PBEsol + Boltzmann transport predicts that tetragonal WB (remark: the same calculation in r2SCAN missed its lab check) has a ρ_ph along the a axis at 295 K of 13.7 μΩ cm, an electron-phonon resistivity at 295 K along [001] of 18.7 μΩ cm and a direction-averaged phonon-limited resistivity at 295 K of 15.1 μΩ cm.